According to r²SCAN, the manganese ruthenium silicide MnRuSi [Pnma] has an avg. Bader vol. (Mn) of 11.4 Å³, an avg. Bader vol. (Ru) of 18.7 Å³ and an avg. Bader vol. (Si) of 12.0 Å³.

According to r2SCAN+rVV10, C<sub>3</sub>H<sub>9</sub>BF<sub>3</sub>P [P2<sub>1</sub>/m] has an avg. Bader vol. (C) of 12.4 Å³, an avg. Bader vol. (H) of 5.9 Å³, an avg. Bader vol. (B) of 1.9 Å³, an avg. Bader vol. (P) of 10.7 Å³ and an avg. Bader vol. (F) of 16.3 Å³.

According to r²SCAN, Mn4FeC2 [C2] has an avg. Bader vol. (Mn) of 10.3 Å³, an avg. Bader vol. (Fe) of 10.5 Å³ and an avg. Bader vol. (C) of 10.0 Å³.

At the r2SCAN+rVV10 level, C<sub>18</sub>H<sub>24</sub>CuN<sub>6</sub>O<sub>6</sub> [P-1] shows an avg. Bader vol. (N) of 14.4 Å³, an avg. Bader vol. (H) of 4.8 Å³, an avg. Bader vol. (Cu) of 12.2 Å³, an avg. Bader vol. (C) of 8.8 Å³ and an avg. Bader vol. (O) of 17.8 Å³.

According to r2SCAN+U+rVV10, CsCo2AsBr8 [R-3, rhombohedral] has an avg. Bader vol. (Cs) of 38.6 Å³, an avg. Bader vol. (Co) of 14.0 Å³, an avg. Bader vol. (As) of 16.0 Å³ and an avg. Bader vol. (Br) of 35.2 Å³.

According to r2SCAN+rVV10, C<sub>10</sub>H<sub>10</sub>CdCl<sub>2</sub>N<sub>2</sub>S<sub>2</sub> [C2/c] has an avg. Bader vol. (N) of 12.9 Å³, an avg. Bader vol. (H) of 5.4 Å³, an avg. Bader vol. (Cd) of 19.5 Å³, an avg. Bader vol. (C) of 10.1 Å³, an avg. Bader vol. (S) of 30.4 Å³ and an avg. Bader vol. (Cl) of 35.8 Å³.

According to r²SCAN, Mg<sub>3</sub>Au<sub>2</sub>Ga<sub>2</sub> intermetallic [Cmmm] has an avg. Bader vol. (Mg) of 6.2 Å³, an avg. Bader vol. (Au) of 31.1 Å³ and an avg. Bader vol. (Ga) of 22.2 Å³.

At the r2SCAN+U level, ZnCr(BO<sub>3</sub>)<sub>2</sub> [R-3] shows an avg. Bader vol. (Zn) of 8.6 Å³, an avg. Bader vol. (Cr) of 6.8 Å³, an avg. Bader vol. (B) of 1.4 Å³ and an avg. Bader vol. (O) of 11.6 Å³.

At the r²SCAN level, the lithium iridium boride LiIrB [Fddd] shows an avg. Bader vol. (Li) of 3.5 Å³, an avg. Bader vol. (Ir) of 23.8 Å³ and an avg. Bader vol. (B) of 9.4 Å³.

According to r²SCAN, Fe<sub>3</sub>Ni<sub>3</sub>Rh<sub>2</sub> intermetallic [Pmmm] has an avg. Bader vol. (Fe) of 10.5 Å³, an avg. Bader vol. (Ni) of 11.4 Å³ and an avg. Bader vol. (Rh) of 15.7 Å³.

According to r²SCAN, Ca3Mg2Ni13 [R-3m] has an avg. Bader vol. (Ca) of 12.0 Å³, an avg. Bader vol. (Mg) of 6.2 Å³ and an avg. Bader vol. (Ni) of 15.3 Å³.

According to r²SCAN, Sc2MnRu5B2 [P4/mbm] has an avg. Bader vol. (Sc) of 9.6 Å³, an avg. Bader vol. (Mn) of 10.9 Å³, an avg. Bader vol. (Ru) of 16.9 Å³ and an avg. Bader vol. (B) of 7.8 Å³.

At the r²SCAN level, Fr3Am(PO4)2 [P-3m1] shows an avg. Bader vol. (Fr) of 36.5 Å³, an avg. Bader vol. (Am) of 18.2 Å³, an avg. Bader vol. (P) of 2.8 Å³ and an avg. Bader vol. (O) of 16.7 Å³.

According to r²SCAN, the barium gold tin germanide Ba<sub>2</sub>Au<sub>3</sub>Sn<sub>4</sub>Ge [P-4m2] has an avg. Bader vol. (Ba) of 27.4 Å³, an avg. Bader vol. (Au) of 28.6 Å³, an avg. Bader vol. (Sn) of 25.0 Å³ and an avg. Bader vol. (Ge) of 24.6 Å³.

At the r²SCAN level, the lanthanum iron germanide La<sub>4</sub>FeGe [P-1] shows an avg. Bader vol. (La) of 30.2 Å³, an avg. Bader vol. (Fe) of 24.2 Å³ and an avg. Bader vol. (Ge) of 34.2 Å³.

According to r²SCAN, NbCrRuZn intermetallic [F-43m] has an avg. Bader vol. (Nb) of 14.3 Å³, an avg. Bader vol. (Cr) of 12.2 Å³, an avg. Bader vol. (Ru) of 19.1 Å³ and an avg. Bader vol. (Zn) of 12.8 Å³.

At the r²SCAN level, KAu(N<sub>3</sub>)<sub>4</sub> [C2/c] shows an avg. Bader vol. (K) of 20.9 Å³, an avg. Bader vol. (Au) of 21.0 Å³ and an avg. Bader vol. (N) of 14.4 Å³.

According to r²SCAN, MgAgIn intermetallic [I4mm] has an avg. Bader vol. (Mg) of 6.8 Å³, an avg. Bader vol. (Ag) of 26.0 Å³ and an avg. Bader vol. (In) of 27.8 Å³.

At the r²SCAN level, Zr<sub>3</sub>NiPt<sub>2</sub>Zn<sub>3</sub> intermetallic [P-62m] shows an avg. Bader vol. (Zr) of 13.8 Å³, an avg. Bader vol. (Ni) of 15.8 Å³, an avg. Bader vol. (Pt) of 24.4 Å³ and an avg. Bader vol. (Zn) of 15.0 Å³.

According to r²SCAN, the strontium vanadium nitride Sr<sub>5</sub>VN<sub>5</sub> [Pbcm] has an avg. Bader vol. (Sr) of 18.6 Å³, an avg. Bader vol. (V) of 8.4 Å³ and an avg. Bader vol. (N) of 19.6 Å³.

According to r²SCAN, calcium triphosphide [C2/m] has an avg. Bader vol. (Ca) of 14.1 Å³ and an avg. Bader vol. (P) of 22.7 Å³.

At the r2SCAN+U level, KMn(SO4)2 [C2/m] shows an avg. Bader vol. (K) of 20.4 Å³, an avg. Bader vol. (Mn) of 7.8 Å³, an avg. Bader vol. (S) of 3.6 Å³ and an avg. Bader vol. (O) of 15.7 Å³.

At the r²SCAN level, Mn<sub>2</sub>Rh<sub>9</sub>Cu intermetallic [P4/mmm] shows an avg. Bader vol. (Mn) of 9.7 Å³, an avg. Bader vol. (Rh) of 14.8 Å³ and an avg. Bader vol. (Cu) of 10.4 Å³.

At the r2SCAN+rVV10 level, Rh<sub>3</sub>TeBr<sub>7</sub> [P3m1] shows an avg. Bader vol. (Rh) of 15.4 Å³, an avg. Bader vol. (Te) of 29.2 Å³ and an avg. Bader vol. (Br) of 29.7 Å³.

At the r2SCAN+rVV10 level, the calcium copper tin phosphide Ca<sub>3</sub>Cu<sub>2</sub>Sn<sub>2</sub>P<sub>4</sub> [P-3m1] shows an avg. Bader vol. (Ca) of 13.3 Å³, an avg. Bader vol. (Cu) of 15.7 Å³, an avg. Bader vol. (Sn) of 28.5 Å³ and an avg. Bader vol. (P) of 27.3 Å³.

At the r²SCAN level, HfTi<sub>4</sub>Rh intermetallic [C2/m] shows an avg. Bader vol. (Hf) of 18.3 Å³, an avg. Bader vol. (Ti) of 14.4 Å³ and an avg. Bader vol. (Rh) of 27.0 Å³.

At the r²SCAN level, TbMgNi intermetallic [Cmcm] shows an avg. Bader vol. (Tb) of 19.3 Å³, an avg. Bader vol. (Mg) of 21.2 Å³ and an avg. Bader vol. (Ni) of 22.9 Å³.

According to r²SCAN, Ti5IrPt4 [P4/mmm] has an avg. Bader vol. (Ti) of 9.6 Å³, an avg. Bader vol. (Ir) of 20.3 Å³ and an avg. Bader vol. (Pt) of 21.1 Å³.

At the r²SCAN level, MgSnSi<sub>2</sub>O<sub>6</sub> [C2/c] shows an avg. Bader vol. (Mg) of 5.4 Å³, an avg. Bader vol. (Sn) of 21.5 Å³, an avg. Bader vol. (Si) of 2.8 Å³ and an avg. Bader vol. (O) of 16.6 Å³.

At the r2SCAN+rVV10 level, C<sub>5</sub>H<sub>3</sub>BrOS [P2<sub>1</sub>/c] shows an avg. Bader vol. (C) of 10.1 Å³, an avg. Bader vol. (H) of 5.9 Å³, an avg. Bader vol. (O) of 18.7 Å³, an avg. Bader vol. (S) of 24.0 Å³ and an avg. Bader vol. (Br) of 33.8 Å³.

At the r²SCAN level, Zr<sub>5</sub>TiAl<sub>3</sub> intermetallic [P6<sub>3</sub>/mcm] shows an avg. Bader vol. (Zr) of 18.6 Å³, an avg. Bader vol. (Ti) of 16.1 Å³ and an avg. Bader vol. (Al) of 23.8 Å³.

According to r2SCAN+rVV10, Er4OsBr4 [C2/c] has an avg. Bader vol. (Er) of 17.4 Å³, an avg. Bader vol. (Os) of 34.1 Å³ and an avg. Bader vol. (Br) of 33.7 Å³.